β-Ag₂Te(0 1 0) surface (film thickness 9.1 Å) was studied in SevenNet-l3i5 (machine-learned potential), where its surface energy equals 0.1 J/m².
The (100) surface of CdHg4S5 (space group Imm2) (8.3 Å film) was studied in HSE06, where its electron affinity equals 4.5 eV.
Si substituting for Sb (Si_{Sb}) (site 4 of 6) in orthorhombic AlGaInSb₃ (space group Pmm2, no. 25) (sublattice concentration 1/12) was studied in PBEsol, where its lattice constant a equals 4.387 Å, its lattice constant b equals 4.396 Å, its lattice constant c equals 18.74 Å, its mean distance from the doped site to its 4 nearest neighbours equals 2.467 Å and its change in volume per atom equals -2.111 %.
Within BLYP, orthorhombic ordered Zr₀.₅Ti₀.₅Si (space group Pmc2₁, no. 26) is found to have a density of states within about 0.2 eV of the Fermi level of 0.296 states/eV per atom.